Computed values

Task: estimate the HSE06-D3//r2SCAN+rVV10 result for MeCHO adsorbed on Si(100)-(2×1), with one OH and one H on each dimer, and every OH on the same side of the row (coverage 0.85 per nm², reacted: its O on 1 Si, 1 of its C on 1 Si, inserted into a surface bond, and in the surface 1 Si-Si bond opened) (remark: not checked against measurements; other products may be lower).
Answer: energy change on reactive adsorption of the gas-phase molecule (negative if exothermic) -1.73 eV

Q: What does vdW-DF2 give for AlHMe2 adsorbed on bare Co(0001) (coverage 1.19 per nm², reacted: split into AlCH3 (on Co), H (on Co) and CH3 (on Co), 1 Al-H and 1 Al-C bonds opened) (remark: the same calculation in r2SCAN+rVV10 missed its lab check; counts from the monomer, though the vapour can be largely dimers)?
A: The energy change on reactive adsorption of the gas-phase molecule (negative if exothermic) is -1.20 eV.

Task: estimate the RPBE-D3//r2SCAN+rVV10 result for AlMe3 adsorbed on fluorinated β-Ga2O3(010), with 2.9 terminal F and 8.7 bridging F per nm² (coverage 0.73 per nm², reacted: split into AlC2H6 (on F) and CH3 (on Ga), 1 Al-C bond opened) (remark: not checked against measurements; counts from the monomer, though the vapour can be largely dimers; the surface is metastable, as it has a lower form; other products may be lower).
Answer: energy change on reactive adsorption of the gas-phase molecule (negative if exothermic) -2.95 eV

Q: What does rev-vdW-DF2//r2SCAN+rVV10 give for MeCHO adsorbed on amorphous Al2O3 with 7.2 OH per nm² (coverage 0.90 per nm², reacted: 1 of its C on 1 O, its O on 2 Al, H2O came loose from the slab, and in the surface 2 Al-O and 1 O-H bonds opened and 1 O-H bond formed) (remark: not checked against measurements; one small patch, and a learned potential made the glass; the surface is metastable, as it has a lower form; other products may be lower)?
A: The energy change on reactive adsorption of the gas-phase molecule (negative if exothermic) is -1.05 eV.

Q: What does vdW-DF2 give for O3 on the clean Ta-terminated (0001) surface of θ-TaN (coverage 1.12 per nm², reacted: split into 3 × O (on Ta), 2 O-O bonds opened) (remark: the same calculation in r2SCAN+rVV10 missed its lab check; the surface is metastable, as it has a lower form)?
A: The energy change on reactive adsorption of the gas-phase molecule (negative if exothermic) is -17.78 eV.

Task: estimate the r2SCAN+rVV10 result for atomic S adsorbed on α-cristobalite SiO2(101) with 2.4 OSiMe3 and 2.4 OH per nm² (coverage 0.61 per nm², reacted: CH3S (with CH3 from the surface, on Si)) (remark: not checked against measurements; one of several forms of this termination; other products may be lower).
Answer: energy change on reactive adsorption of the gas-phase molecule (negative if exothermic) -3.31 eV

Task: estimate the rev-vdW-DF2//r2SCAN+rVV10 result for WOCl4/Ge(100)-p(2×2), clean surface with buckled dimers (coverage 0.78 per nm², reacted: split into WOCl3 (on Ge) and Cl (on Ge), 1 W-Cl bond opened) (remark: the same calculation in r2SCAN+rVV10 missed its lab check; other products may be lower).
Answer: energy change on reactive adsorption of the gas-phase molecule (negative if exothermic) -2.02 eV

Task: estimate the r2SCAN+rVV10 result for acetic acid adsorbed on aminated monoclinic HfO2(001), with 3.8 bridging NH2 and 3.8 bridging OH per nm² (coverage 0.95 per nm², reacted: split into C2H3O2 (on Hf) and H (on N), 1 O-H bond opened) (remark: not checked against measurements; the surface is metastable, as it has a lower form; other products may be lower).
Answer: energy change on reactive adsorption of the gas-phase molecule (negative if exothermic) -1.85 eV

Task: estimate the rev-vdW-DF2 result for SiH3 adsorbed on bare Ru(0001) (coverage 0.99 per nm², reacted: split into SiH (on Ru) and 2 × H (on Ru), 2 Si-H bonds opened) (remark: the same calculation in r2SCAN+rVV10 missed its lab check; other products may be lower).
Answer: energy change on reactive adsorption of the gas-phase molecule (negative if exothermic) -4.46 eV

Task: estimate the ωB97M-V//r2SCAN+rVV10 result for AlEt3 adsorbed on Si0.5Ge0.5(100), with OH on each dimer's Si and H on its Ge, on alternate sides of the row (coverage 0.82 per nm², reacted: split into AlC4H11O (with OH from the surface, unbound) and C2H5 (on Si), 1 Al-C bond opened) (remark: not checked against measurements; one random arrangement of the alloy; counts from the monomer, though the vapour can be largely dimers; other products may be lower).
Answer: energy change on reactive adsorption of the gas-phase molecule (negative if exothermic) -1.71 eV

Q: What does HSE06-D3//r2SCAN+rVV10 give for NF3 on the clean bixbyite In2O3(111) surface (coverage 0.56 per nm², reacted: split into NO (with O from the surface, on O) and 3 × F (on In), 3 F-N bonds opened) (remark: not checked against measurements; other products may be lower)?
A: The energy change on reactive adsorption of the gas-phase molecule (negative if exothermic) is -6.13 eV.

Task: estimate the vdW-DF2 result for SiCl4 adsorbed on bare TiN(100) (coverage 0.86 per nm², reacted: split into SiCl3 (on Ti) and Cl (on Ti), 1 Si-Cl bond opened) (remark: the same calculation in r2SCAN+rVV10 missed its lab check; other products may be lower).
Answer: energy change on reactive adsorption of the gas-phase molecule (negative if exothermic) -2.52 eV